Co2PdCu2 (space group C2/m)
functional: EAM (force field)
minimum optical phonon frequency ω_min at the Γ point (imaginary modes negative): 107.7 1/cm